Computed values

A15 Nb3Ge (Pm-3n), Zn substituting for Nb, 1 in 24 / HSE06 hybrid DFT / energy of substitution 0.24 eV
Cu3La2Ca (P4/mmm), hafnium-for-lanthanum substitution (HfLa), 1/8 substitution / DFT (PBEsol) / energy of substitution 0.00 eV
D022 NbPd3 (I4/mmm), Sc substituting for Pd (site 1 of 2), 1 in 27 / r²SCAN+SOC (remark: doubtful: it includes the strain energy of another functional's geometry) / energy of substitution 0.30 eV
Ti2MoAlC2 (P63mc), Ga substituting for Al, 1 in 8 / r2SCAN meta-GGA / energy of substitution 0.00 eV
IrCoF6 (R-3), iron-for-cobalt substitution (FeCo), 1/4 substitution / DFT (PBEsol) / energy of substitution -1.18 eV
zircon-type ScVO4 (I41/amd), Ta substituting for V, 1 in 6 / PET-MAD-S 1.6 (machine-learned potential) / energy of substitution -0.70 eV
Cr23C6 (Fm-3m), calcium-for-chromium substitution (CaCr) (12-fold site), 1/23 substitution / revTPSS (remark: doubtful: it includes the strain energy of another functional's geometry) / energy of substitution 2.81 eV
InZnAgPd (F-43m), gold-for-zinc substitution (AuZn), 1/8 substitution / DFT (PBEsol) (remark: doubtful) / energy of substitution -0.05 eV
Ir3La2MgGe4 (C222), lead-for-germanium substitution (PbGe) (site 1 of 3), 1/12 substitution / DFT (PBEsol) / energy of substitution 1.87 eV
Ag2ZnGeSe4 (I-4), Ga substituting for Ge, 1 in 5 / MACE-MPA-0 (machine-learned potential) / energy of substitution -0.69 eV
TlScTe2 (R-3m), arsenic-for-tellurium substitution (AsTe), 1/14 substitution / HSE06 hybrid DFT / energy of substitution 1.21 eV
GaSc4YN6 (P2/m), oxygen-for-nitrogen substitution (ON) (site 4 of 4), 1/12 substitution / r2SCAN meta-GGA / energy of substitution -2.77 eV
Al5Cu5Ag2 (P3m1), gold-for-silver substitution (AuAg) (next to 9 Ag and 3 Cu), 1/8 substitution / HSE06 hybrid DFT / energy of substitution -0.27 eV
InSc4Se6 (P2_1/m), zinc-for-indium substitution (ZnIn), 1/4 substitution / r²SCAN+rVV10 (remark: doubtful: it includes the strain energy of another functional's geometry) / energy of substitution 0.35 eV
InGa4Al3Sb8 (R3m), Pb substituting for Ga (site 4 of 4), 1 in 16 / DFT-LDA (remark: doubtful: it includes the strain energy of another functional's geometry) / energy of substitution 1.06 eV
AgAu2RhMg4 (R-3m), cadmium-for-magnesium substitution (CdMg) (next to 3 Ag, 4 Au, 6 Mg and 1 Rh), 1/16 substitution / r²SCAN+SOC (remark: doubtful: it includes the strain energy of another functional's geometry) / energy of substitution 0.60 eV